At the r²SCAN level, monoclinic SnSi4O9 (C2, #5) (in the SnGe4O9 lattice) (remark: without LO-TO splitting) shows a top optical phonon of 972 cm⁻¹.
At the PET-OMAD-S (machine-learned potential) level, Hg3ZnSe2Te2 (Amm2) (remark: without LO-TO splitting) shows a top optical phonon of 171 cm⁻¹.